First-principles data

Formula & Symmetry & Case & Functional & Remark & Highest occupied level relative to the bulk VBM (bulk band gap 6.64 eV) [eV] & LUMO energy above the bulk valence-band edge, with a bulk bandgap of 6.64 eV [eV] \\
\hline
AlN & #186 & pure edge threading dislocation with b = 1/3⟨11-20⟩, Burgers vector 1/3⟨11-20⟩, line along [0001], glide plane (1-100), core structure: open 10 ring, dipole array with cores 18 Å apart & dielectric-dependent r2SCAN hybrid on r2SCAN geometries & the same calculation in HSE06 missed its lab check & 1.64 & 4.71 \\